Compound; Space group; Theory; Result
Ti2BN; Cmcm; phonons alone in r2SCAN, at 300 K; "r2SCAN electron mean free path at 300 K, including any spin-orbit correction 6.5 nm; intrinsic (phonon-limited) resistivity ρ_e-ph at T = 300 K (r²SCAN plus SOC correction, if any) 28.42 μΩ·cm"
monoclinic Na2In2GeSe6; Cc; r2SCAN+rVV10; total (electronic + ionic) dielectric constant 9.0
trigonal Sc2Rh3In; P-3m1; r2SCAN, from the Fermi surface; average unscreened plasma frequency 2.13 eV
orthorhombic CaSeO4; Pbcn; Boltzmann equation in r2SCAN; "off-diagonal share of the lattice thermal conductivity at 300 K from r2SCAN Boltzmann transport 9.00 %; ratio of maximum to minimum directional lattice thermal conductivity at 300 K from the Boltzmann transport equation with the r2SCAN functional 2.62; smallest principal value of the lattice thermal conductivity tensor at 300 K from the Boltzmann transport equation with r²SCAN 2.42 W/(m K); mean relative phonon linewidth at 300 K (BTE, r2SCAN) 1.90 %; isotropic average of the lattice thermal conductivity at 300 K at the r2SCAN level 4.57 W/(m K)"
cubic TcCuAl2; Fm-3m; DFT-r2SCAN; "density ρ 6.74 g/cc; E_hull (compound itself excluded from the hull) 124 meV per atom; cohesive energy (E_coh) 4.64 eV per atom; density of states at the Fermi energy 0.52 per eV per atom"
tetragonal TlNb4O5F; P4/mmm; r2SCAN, from the Fermi surface; average unscreened plasma frequency 2.53 eV
rhombohedral Ca2Rh3Au; R-3m; DFT-r2SCAN; "largest atomic magnetic moment 0.28 μB; saturation magnetization 0.00 T; absolute value of the spin polarization at E_F 0.00 %; energy by which FM order is favored over the best competing order -4 meV per magnetic atom"
BiSc3Te2; R-3m; Meep, on r2SCAN+rVV10; "polarization extinction ratio (PER) of the wire grid at 365 nm 22.2 dB; wire-grid transmission for the passed polarisation at 365 nm 68 %"
tetragonal BaPt2Sn2; P4/nmm; DFT-r2SCAN; atomic volume 24.3 Å^3/atom
hexagonal LiPt; P-6m2; DFT-r2SCAN; magnetic moment per atom 0.00 Bohr magnetons per atom
rhombohedral NbVC2; R-3m; DFT-r2SCAN; atomic volume 10.1 Å^3/atom
trigonal YMg2Au3(10-14) surface; P-3m1; DFT-r2SCAN; WF 3.67 eV
monoclinic B8O; Cm; DFT-r2SCAN; "density ρ 2.57 g/cc; E_hull (compound itself excluded from the hull) 20 meV per atom; cohesive energy (E_coh) 6.38 eV per atom"
triclinic GeVO(PO4); P-1; r2SCAN+U; bulk modulus 42 GPa
K6CoS4; P63mc; DFT-r2SCAN; "G-modulus 13 GPa; Young's modulus 33 GPa"
monoclinic Sc5Zr4N10; C2/m; DFT-r2SCAN; "variation of reflectance R with polarisation at 633 nm 4 points; avg. imaginary dielectric constant from band-to-band transitions (800–2500 nm) 3.53; mean absorption cross section per unit volume of a small sphere in water at wavelengths from 700 to 1350 nm 8.9 μm² per μm³; mean absorption cross section per unit volume of a small sphere in water at wavelengths from 400 to 700 nm 7.4 μm² per μm³"
tetragonal NaIn2Ga; P4/mmm; r2SCAN+rVV10; "ratio of the second-largest to the largest principal plasma energy 0.96; fraction of incident solar radiation absorbed by a flat surface 13 %; daylight transmittance at a film thickness of 10 nm 19 %; plasmonic quality factor −ε_1/ε_2 at 633 nm 2.07; reflectance R at λ = 633 nm 87 %; variation of reflectance R with polarisation at 633 nm 1 points"
rhombohedral Mg2Ni3Sn2; R3m; Meep, on r2SCAN+rVV10; "polarization extinction ratio (PER) of the wire grid at 248 nm 29.4 dB; wire-grid transmission for the passed polarisation at 248 nm 45 %"
GdPb3; Pm-3m; DFT-r2SCAN; "density ρ 11.23 g/cc; E_hull (compound itself excluded from the hull) 5 meV per atom; cohesive energy (E_coh) 3.50 eV per atom"
orthorhombic Hf3CN2; Immm; DFT-r2SCAN; computed band gap E_g 0.00 eV
monoclinic Y3Zr2N4; C2/m; DFT-r2SCAN; line resistivity at 8 nm linewidth and 300 K (square cross-section, r2SCAN) 46.8 μΩ·cm
rhombohedral TmLu2Fe9(01-12) surface; R-3m; DFT-r2SCAN; WF 3.58 eV
orthorhombic CuIrO4; Cmmm; DFT-r2SCAN; "density ρ 8.65 g/cc; E_hull (compound itself excluded from the hull) 20 meV per atom; cohesive energy (E_coh) 4.47 eV per atom; density of states at the Fermi energy 0.30 per eV per atom"
Li3Ba3Ag2; Cmcm; r2SCAN+rVV10; atomic volume 32.8 Å^3/atom